First-principles data

| Compound | Space group | Case | Method | Remark | Result |
|---|---|---|---|---|---|
| OSiTi$_{3}$ | Cmcm | (110) surface, 6.0 Å thick film | PBEsol | - | N(E) within ~0.2 eV of E$_{F}$ 0.947 states/eV per atom |
| SnTi$_{3}$ | I4/mmm | (100) surface, 6.0 Å thick film | HSE06 | - | N(E) within ~0.2 eV of E$_{F}$ 0.670 states/eV per atom |
| Bi$_{2}$GaIn$_{6}$ | - | (001)-cut slab, ca. 8 Å thick, in the ordered crystal's own setting, outermost In sites occupied by Hg | r2SCAN | doubtful | N(E) within ~0.2 eV of E$_{F}$ 0.456 states/eV per atom |
| IrMgP | P2$_{1}$/c | (010) surface, 10.3 Å thick film | HSE06 | - | N(E) within ~0.2 eV of E$_{F}$ 0.208 states/eV per atom |
| Al$_{2}$HfSc$_{4}$ | R$\bar{3}$m | (10$\bar{1}$1) surface, 8.2 Å thick film | HSE06 | - | N(E) within ~0.2 eV of E$_{F}$ 0.888 states/eV per atom |
| CHfTi$_{2}$ | Cmmm | (100) surface, 9.2 Å thick film | r2SCAN+SOC | - | N(E) within ~0.2 eV of E$_{F}$ 0.970 states/eV per atom |
| B$_{2}$Fe$_{2}$La$_{3}$N$_{3}$ | I4/mmm | (100) surface, 3.6 Å thick film | PBEsol+SOC | - | N(E) within ~0.2 eV of E$_{F}$ 0.665 states/eV per atom; highest spin moment of any atom 2.414 μB; magnitude of the largest atomic orbital magnetic moment 0.056 μB |
| Hf$_{2}$Se$_{3}$ | P2$_{1}$/m | (110) surface, 12.7 Å thick film | r2SCAN | - | N(E) within ~0.2 eV of E$_{F}$ 0.356 states/eV per atom |
| Sc4AsS3 | I4/mmm | (100) surface, 7.8 Å film | r2SCAN | doubtful | N(E) within ~0.2 eV of E$_{F}$ 0.484 states/eV per atom |
| Cu$_{2}$Sc$_{2}$Sn | P4/mbm | (101) surface, 9.3 Å thick film | HSE06 | - | N(E) within ~0.2 eV of E$_{F}$ 0.440 states/eV per atom |
| Al$_{2}$AuCu$_{3}$ | I4$_{1}$/amd | (001) surface, 5.7 Å thick film | BLYP | doubtful | N(E) within ~0.2 eV of E$_{F}$ 0.279 states/eV per atom |
| AgAl$_{4}$Cu$_{2}$ | I4mm | (100) surface, 6.9 Å thick film | HSEsol | doubtful: the cell's symmetry or starting geometry may have kept it from a lower structure | N(E) within ~0.2 eV of E$_{F}$ 0.283 states/eV per atom |